| compound | case | method | remark | stable defect charge at EF − EV = 0, with EV that of a-Si3N4 [e] | stable charge state at the CBM of amorphous Si3N4 [e] |
|---|---|---|---|---|---|
| substitutional Al at a Si dangling-bond site back-bonded to three N atoms near the SiO2/Si3N4 interface | depth in a-Si3N4 = 2.0 Å, relative to interface 1 | TASK | one site in one model; shallow levels aren't counted | 0.00 | -3 |